{"formula": "Cs2PtCl6(110) [Fm-3m] on top of Na2Te(110) [Fm-3m]", "xc": "r²SCAN+rVV10 with HSE06 band edges", "Ev(Cs2PtCl6) - Ev(Na2Te) [eV]": -1.95, "Ec(Cs2PtCl6) - Ec(Na2Te) [eV]": -1.52}